DFT results

## Mo$_{2}$Ta$_{3}$ (I4/mmm)
HSEsol results
frequency of the lowest Γ-point optical mode (negative values denote imaginary frequencies): 43.12 cm⁻¹

## ordered Ge$_{0.75}$Sn$_{0.25}$O$_{2}$ (P2/m)
r2SCAN meta-GGA results
bulk modulus B: 241 GPa

## IrAg7 (Fm-3m)
DFT-LDA results
ΔH$_{f}$: 0.17 eV atom⁻¹

## BeCd$_{2}$S$_{5}$Zn$_{2}$ (Imm2)
r2SCAN meta-GGA results
frequency of the lowest Γ-point optical mode (negative values denote imaginary frequencies): 44.31 cm⁻¹
mean clamped-ion dielectric constant: 5.422
static refractive index n(0) averaged over directions: 2.329